Simulation summary

Task: estimate the transition-state theory on rev-vdW-DF2//r2SCAN+rVV10 result for the reaction MoF6 → MoF5* + F* at a full inhibitor layer of aniline (bound by aniline → C6H6N* + ½ H2; 4.5 per nm²) on bare TiN(100) (1.78 nm² cell, gas at 10 Pa) (remark: not checked against measurements; from a constrained structure, not a true saddle; the adsorbed precursor is ionized, so this holds only at about one per cell; the rate leaves out the wait in a deeper state, so may be far too fast; the top may be a constrained point on the way into the layer; with estimated vibrations).
Answer: log10 of the net rate per site in s⁻¹ at 250 °C, ignoring competing reactions -8.7, log10 of the net rate per site in s⁻¹ at 400 °C, ignoring competing reactions -6.6 and log10 of the net rate per site in s⁻¹ at 550 °C, ignoring competing reactions -5.9

Q: What does r2SCAN+rVV10 give for t-ZrO2 (space group P42/nmc) with 12.5% Ge placed in adjacent cation planes in turn, the planes perpendicular to b of the polar phase (stress-free, Zr28Ge4O64 cell) (remark: not checked against measurements)?
A: The computed band gap (counting any defect levels) is 4.45 eV.

Q: What does r2SCAN+rVV10 give for a surface C atom (bonded to 3 H, and to C of the adsorbate; 1.2 Å below the adsorbate-free surface's top heavy atom) beside reacted CF3COOH (turned into C3H4F3O2 (with CH3 from the slab, on Si)) on α-cristobalite SiO2(101) with 2.4 OSiMe3 and 2.4 OH per nm² (coverage 0.61 per nm²) (remark: one of several forms of this termination; other products may be lower)?
A: The d(C–H) is 1.09 angstrom and the carbon–carbon bond length to the adsorbed species is 1.51 angstrom.

Q: What does harmonic transition-state theory on optB88-vdW//rev-vdW-DF2 give for CH2C(C)CH2O* → CH2C(C)CHO* + H* on Ru(10-15) (remark: the same calculation in rev-vdW-DF2 missed its lab check on barriers)?
A: The log10 of the forward rate constant in s⁻¹ at 200 °C is 6.1, the log10 of the forward rate constant in s⁻¹ at 300 °C is 7.2, the log10 of the forward rate constant in s⁻¹ at 400 °C is 8.1 and the log10 of the backward rate constant in site⁻¹ s⁻¹ at 300 °C and unit coverages is 4.0.

Q: What does r²SCAN give for Rh on Si's site in β-Si3N4 (P63/m) (net spin 1 μB at charge -2 and 0 μB at charge -3, in a metastable form at charge -2) (remark: one charge is never the lowest (negative U); the spin is unsure; a lower electronic state was found; the carrier changes its orbital on the way; one vibration describes it poorly; such barriers missed their lab check, and real ones can be far lower)?
A: The E_b,n (classical, CC diagram, q = -2 before capture) is 0.01 eV, the Marcus barrier for electron capture in charge state -2 is 0.02 eV and the activation barrier for capture of a hole at charge -3, Marcus model is 0.94 eV.

Q: What does ωB97M-V//ωB97X-D3(BJ) give for the gas-phase abstraction Ir(EtCp)(chd) + CH3 → Ir(cyclo[C(CHCH3)CHCHCHCH])(chd) + CH4 (chd: 1,3-cyclohexadiene) (remark: this method missed its lab check on transition metals' reaction enthalpies)?
A: The reaction enthalpy ΔH_r (298 K) is -59.9 kJ/mol, the Gibbs free energy of the products relative to the reactants at 100 °C and 1 bar is -61.3 kJ/mol, the Gibbs free energy of the products relative to the reactants at 200 °C and 1 bar is -61.3 kJ/mol, the Gibbs free energy of the products relative to the reactants at 300 °C and 1 bar is -61.2 kJ/mol and the Gibbs free energy of the products relative to the reactants at 400 °C and 1 bar is -61.0 kJ/mol.

Q: What does optB88-vdW//rev-vdW-DF2 give for the reaction CH2NC(CH3)NCH* → CHNC(CH3)NCH* + H* on Al/Co-terminated CoAl(110) (remark: not checked against measurements)?
A: The energy change of the surface reaction, each species adsorbed on its own is -0.22 eV.

Q: What does LAK on r2SCAN geometries give for an O atom (bonded to 1 In, 1 Ga and 1 Zn; 3.08 Å from the defect) at interstitial H (charge -1; as H on metal; nearest metals In at 1.9 Å, In at 1.9 Å, Ga at 3.2 Å, Ga at 3.2 Å and Zn at 3.3 Å) in reduced-density amorphous InGaZnO4 (ρ = 4.75 g cm⁻³) (remark: such values missed their lab check; a learned potential made the glass; usually not the lowest form at this charge; includes a lasting rearrangement of the glass)?
A: The ¹⁷O quadrupole coupling constant (C_Q) is 5.17 MHz.

Task: estimate the transition-state theory on ωB97M-V//r2SCAN+rVV10 result for the reaction Ga(CH3)3(g) + H* → Ga(CH3)2* + CH4(g) (exchange with a surface group; the molecule's C atom bonds to the surface group's H atom, and the rest of the molecule stays on the surface) at a surface P atom on H-covered InP(001)-2×2 (one H on each dimer, 1.39 nm² cell) (remark: not checked against measurements).
Answer: log10(rate/s⁻¹) per free site from the gas at 1 Torr, 400 °C -2.2, log10(rate/s⁻¹) per free site from the gas at 1 Torr, 550 °C -1.7, log10(rate/s⁻¹) per free site from the gas at 1 Torr, 700 °C -1.3, lg(k/s⁻¹), adsorbed state → TS, at 400 °C 3.5, lg(k/s⁻¹), adsorbed state → TS, at 550 °C 5.2 and lg(k/s⁻¹), adsorbed state → TS, at 700 °C 6.3

Task: estimate the HSE06 ΔSCF on r2SCAN geometries result for the Cl–O complex (Cl_O–O_i) in alpha-aluminium oxide (R-3c, #167) (charge +1, atom: O with 1 O at 1.42 Å and 2 Al at 1.74 to 1.91 Å, part of the defect) (remark: such values missed their lab check).
Answer: change in oxygen 1s binding energy from its perfect-crystal value 1.91 eV

Q: What does HISS give for substitutional Ta on the Ga site (Ta_Ga) in gallium(III) nitride (net spin 0 μB at charge +2 and 1 μB at charge +1) (remark: such values missed their lab check)?
A: The vertical transition energy for radiative electron capture, initial charge state +2 is 0.10 eV, the vertical absorption energy for exciting an electron from the defect at charge +1 to the conduction band is 1.57 eV, the vertical luminescence energy for valence-band hole capture, initial defect charge +1 is 2.49 eV and the vertical hole photoionization energy of the defect in charge state +2 is 3.95 eV.

Task: estimate the r²SCAN result for an O vacancy with added H near the interface of amorphous Al2O3 on amorphous InGa3Zn2O8 (0.3 Å into the amorphous InGa3Zn2O8 from interface 1) (remark: one site in one model; includes a wider rearrangement of the stack; a lower structure may be missing; the passivant doesn't stay bonded at the defect; its depth differs with its charge; not checked against measurements).
Answer: energy required to remove the H atom to a free neutral atom at fixed defect charge +2 0.82 eV, H binding energy with E_F at the valence band edge of a-InGa3Zn2O8 (free-atom reference, positive = bound) 4.78 eV, energy gain on capture of a free H atom (positive if bound), Fermi level at the centre of the a-InGa3Zn2O8 gap 3.93 eV and E_bind of H (isolated-atom reference, positive = stable against loss of the atom), E_F at the amorphous InGa3Zn2O8 CBM 3.07 eV

Task: estimate the r²SCAN result for an interstitial O atom (O_i) in 4H-carborundum (P63mc, #186) (4H polytype, charge -2).
Answer: Si Bader charge (mean of 4 atoms, 1.8 Å from defect centre) 2.78 e, C Bader charge (mean of 6 atoms, 2.3 Å from defect centre) -2.71 e, Si Bader charge (mean of 5 atoms, 3.6 Å from defect centre) 2.74 e, Bader atomic charge at a single C site (distance to defect centre: 3.7 Å) -2.72 e and Bader atomic charge at a single C site (distance to defect centre: 3.8 Å) -2.71 e

Q: What does PBE0-D3(BJ) give for the gas-phase reaction Sb(nPr)3 → Sb(nPr)2 + nPr?
A: The R(Sb-C_LG) in the reactant, LG = leaving group is 2.172 angstrom, the cumulative Wiberg-Mayer bond order of the leaving ligand to the remaining fragment is 0.93, the reciprocal of the compliance constant of the bond that breaks is 195 N/m, the QTAIM charge of the leaving ligand in the reactant is -0.34 e and the vertical bond dissociation energy, electronic energy only is 280 kJ/mol.

Task: estimate the rev-vdW-DF2 result for atomic Cl adlayer on Hf/N-terminated HfN(100) (1.03 nm² cell) (remark: the program warned about an electronic state).
Answer: work function Φ at 8.8 nm⁻² 5.87 eV, q_Bader per adsorbate (average, 8.8 nm⁻²) -0.57 e, work function Φ at 9.7 nm⁻² 6.18 eV, q_Bader per adsorbate (average, 9.7 nm⁻²) -0.53 e, work function Φ at 10.7 nm⁻² 5.88 eV and q_Bader per adsorbate (average, 10.7 nm⁻²) -0.55 e

Task: estimate the B2GP-PLYP-D3(BJ)//ωB97X-D3(BJ) result for the gas-phase ion-pair formation e⁻ + SiH2(OtBu) → SiH2⁻ + OtBu⁺ (rearranged) + e⁻ (remark: not checked against measurements).
Answer: thermochemical threshold at 0 K 8.67 eV

Task: estimate the harmonic transition-state theory on RPBE//rev-vdW-DF2 result for dissociation of adsorbed B2 into 2 adsorbed B atoms on Rh(211).
Answer: log10 of the forward rate constant in s⁻¹ at 200 °C 9.4, log10 of the forward rate constant in s⁻¹ at 300 °C 10.0, log10 of the forward rate constant in s⁻¹ at 400 °C 10.5 and log10 of the backward rate constant in site⁻¹ s⁻¹ at 300 °C and unit coverages 0.7

Task: estimate the DD-RSH-CAM result for substitutional Si on the Mo site (Si_Mo) in 2H-molybdenum(IV) telluride.
Answer: closest silicon–tellurium distance, charge state -2 2.61 angstrom and displacement of Si from the lattice site in charge state -2 0.91 angstrom

Q: What does ωB97M-V/SMD//B3LYP-D4 give for the aqueous cleavage of the Si-H bond of Si(SiH3)(CH3)(OH)-H (a cluster model of silicon with carbon) by HF (3 further explicit waters, etchant at 1 mol/L, associative path) (remark: this method missed its lab check; in ωB97M-V/SMD it lies below a neighboring minimum, so is no barrier from that side)?
A: The ΔG_TS1 vs. isolated reactants (Si–F bond making plus 2 H transfers, T = 25 °C) is 67.5 kJ/mol.

Task: estimate the CCSD(T)//ωB97X-D3(BJ) result for the gas-phase ion-pair formation e⁻ + SnH3(tBu) → SnH3⁻ + tBu⁺ + e⁻ (remark: not checked against measurements).
Answer: thermochemical threshold at 0 K 7.51 eV

Task: estimate the r2SCAN+rVV10//rev-vdW-DF2 result for Cu(CH3N(CH3)CH2CH(CH2)O)(dmap) adsorbed on Al-terminated θ-CuAl2(001) (dmap: 1-dimethylamino-2-propoxide) (remark: the same calculation in rev-vdW-DF2 missed its lab check; a bond is so stretched that an adsorbate may be little more than its pieces).
Answer: ΔE_f (vs. Cu(s), CH4(g), H2O(g), NH3(g), H2(g)) 7.25 eV

Q: What does RPBE give for delta-Ni2Al3?
A: The unit cell dimension a is 4.0734 angstrom and the lattice parameter c is 4.9448 angstrom.
Experimentally, it has a = 4.04, c = 4.9 Å (D5_13 type).

Q: What does r2SCAN ΔSCF give for a Ga atom (neighbours O at 1.84, 1.86, 1.97 and 2.06 Å; H at 1.66 Å; nearest metal In at 3.20 Å; 1.66 Å from the defect) at an O vacancy holding one H (charge -1; as H on metal; the missing O was bonded to 1 In, 2 Ga and 1 Zn; nearest metals Ga at 1.8 Å, In at 2.0 Å, In at 2.2 Å, Zn at 2.5 Å and In at 3.2 Å) in amorphous 1:2:1 indium-gallium-zinc oxide (remark: not checked against measurements; a learned potential made the glass; the structure isn't a minimum in HSE06; metals trap two of the electrons, and in HSE06 such forms are almost never as stable as charge +1; without the cell's charged background, about 0.2 eV higher per unit of positive charge)?
A: The Ga 2p core-level binding energy shift relative to the Ga average in the defect-free film is -0.37 eV.

Q: What does CCSD(T)//ωB97X-D3(BJ) give for gaseous SiF2(OSiH3) (name: difluoro(siloxo)silicon) (remark: not checked against measurements)?
A: The vertical ionization potential is 9.60 eV, the adiabatic ionization energy is 7.84 eV, the EA_v is 1.35 eV, the adiabatic electron affinity is 2.24 eV and the anion vertical detachment energy is 3.29 eV.

Task: estimate the RPBE on r2SCAN+rVV10 geometries result for single Zn atom on freestanding pristine monolayer WS2 in the 1H phase (remark: not checked against measurements).
Answer: through-plane migration barrier across the sheet from the landing site 7.26 eV

Q: What does B2GP-PLYP-D3(BJ)//ωB97X-D3(BJ) give for the gas-phase dissociative ionization e⁻ + HMe-amd → CH3NHC(CH3)NCH2⁺ + H + 2 e⁻ (parent molecule: N,N'-dimethylacetamidine) (remark: this method's mean absolute error is over its lab check's limit)?
A: The thermochemical threshold at 0 K is 9.20 eV.

Task: estimate the r²SCAN result for Re at the Mo(110)/bcc Ta(110) coincidence interface (one solute atom per 0.63 nm², matched at 9:8 surface cells, rotated by 19.5°, Ta strained by 1.1% and 1.1%) (remark: not checked against measurements; an idealized interface, with no sites tried inside the Ta; an atom of the conductor has entered the other material).
Answer: solute segregation energy from a bulk Mo substitutional site to the Ta fracture surface (negative = favourable) -0.26 eV

Q: What does r2SCAN + Boltzmann transport with a constant relaxation time give for AgMo6Te6 (C2/m, #12) (r2SCAN structure, axes b < c < a) (remark: this method missed its lab check on Hall coefficients for a constant mean free path; without dispersion, so weakly bound layers or chains may lie too far apart; the mean Hall coefficient's sign depends on the scattering that is assumed; so anisotropic that a polycrystal's value can lie far from the mean)?
A: The 295 K ordinary Hall coeff. (low field, avg. over directions, − for electrons, + for holes) is -2.12 ×10⁻¹⁰ m³/C.

Q: What does r2SCAN+rVV10 give for tricarbonyl(cycloheptatriene)molybdenum adsorbed on Cu2O(100) with 5.6 bridging OH per nm² (a model of copper's native oxide) (1.43 nm² cell)?
A: The change in the cell's dipole moment on adsorption (positive if its positive end points outward) is 0.28 e Å, the vibrational zero-point term in the adsorption energy is 0.02 eV and the adsorption entropy from harmonic vibrational frequencies at 250 °C and 1 bar is -192 J/(mol K).

Task: estimate the transition-state theory on PBE0-D3(BJ) result for the gas-phase reaction Ti(C5Me5)(OiPr)3 → Ti(C5Me5)(OH)(OiPr)2 + propene (remark: not checked against measurements).
Answer: lg(k∞/s⁻¹) at T = 200 °C -14.3, lg(k∞/s⁻¹) at T = 300 °C -9.4 and lg(k∞/s⁻¹) at T = 400 °C -6.0

Q: What does rev-vdW-DF2 give for IrF6 on NH-precovered Ir(111) (3.9 NH/nm²) (1.03 nm² cell) (remark: the layer has a lower arrangement that the search missed; the search may have missed a lower arrangement of the layer)?
A: The nearest-neighbour F_ads–Ir_surf distance is 2.17 angstrom and the longest Ir-F bond length in the adsorbate is 2.01 angstrom.

Q: What does r2SCAN+rVV10 give for a wurtzite-phase AlN (0001) layer between two grounded O-terminated RuO2 (101) contacts (8 cation planes thick, rutile RuO2 strained to fit the film, single domain, at the interface that the polarization points away from) (remark: not checked against measurements; an electrode reconstructed; an interface reacted)?
A: The interplanar distance from the film's interfacial cation layer to the nearest electrode plane is 1.14 angstrom, the vertical buckling in the electrode's terminating layer at the interface is 2.33 angstrom, the areal charge density σ of the nearer electrode half from Bader analysis is -5.21 e/nm², the average atoms-in-molecules (AIM) charge q(N) of the film's outermost nitrogen is -1.47 e and the z(outermost N) − z(outermost cations) in the film (z pointing outward) is 2.29 angstrom.